{"formula": "RbMgNpTe3", "sg": "#63", "xc": "r²SCAN+rVV10", "nearest neighbours (Mg–Te) [Å]": 2.75, "nearest neighbours (Np–Te) [Å]": 3.18, "nearest neighbours (Rb–Te) [Å]": 3.66}
{"formula": "K2YbCdAs2", "sg": "#115", "xc": "r²SCAN+rVV10", "nearest neighbours (Cd–As) [Å]": 2.84, "nearest neighbours (Yb–As) [Å]": 2.84, "nearest neighbours (K–As) [Å]": 3.42}